compound; space group; functional; remark; electron effective mass [m_e]
rhombohedral ordered Rb0.8Cs0.2H; #166; r2SCAN; doubtful; 0.55
rhombohedral SrMgNH; #160; r2SCAN-L; -; 0.52
trigonal CsKBaMnBr6; #156; SCAN+rVV10; -; 1.26
orthorhombic Ra3SrTe4; #65; TASK; doubtful; 0.40